Computed values

Au2GaAlO4 (space group P-6m2); r2SCAN+D4 (remark: without LO-TO splitting); highest-frequency Γ mode without LO–TO splitting: 792 cm-1
ZrSn2SSe5 (space group P3m1); mBEEF (remark: doubtful: it includes the strain energy of another functional's geometry); enthalpy of formation: -0.70 eV per atom
Ti5Sn (space group Cmmm); r²SCAN; computed band gap: 0.00 eV
Hf2O (space group Pnnm); N12; density of states within about 0.4 eV of the Fermi energy: 0.375 states/eV per atom
ZrHf2B6 (space group P6/mmm); mBEEF; density of states within about 0.2 eV of the Fermi energy: 0.083 states/eV per atom
TiTeSe2S2 (space group P-1), +1.2% biaxial strain in the (100) plane; r2SCAN+D3(BJ); strain energy: 1.684 meV/atom; mean in-plane stress (negative in compression): 0.944 GPa
MgSrZn2O4 (space group I-42m); SevenNet-l3i5 (machine-learned potential); enthalpy of formation: -1.98 eV per atom
rhombohedral bismuth; GGA-PBEsol (remark: without LO-TO splitting); highest-frequency Γ mode without LO–TO splitting: 98 cm-1 [measured: highest zone-centre phonon 90 cm⁻¹ (rhombohedral, single crystal, 300 K, Raman scattering)]